{"compound": "MgAuF5", "space_group": "P-1, no. 2", "system": "neutral magnesium vacancy defect (VMg), 28-atom cell", "method": "DFT (r2SCAN)", "net spin moment of the cell [μB]": 2, "largest spin moment on one atom [μB]": 0.471}
{"compound": "(10-10)-oriented MgYNi2Ga2 surface", "space_group": "P-3m1, no. 164", "system": "3.6 Å film", "method": "DFT (r2SCAN)", "surface energy [J/m2]": 1.7}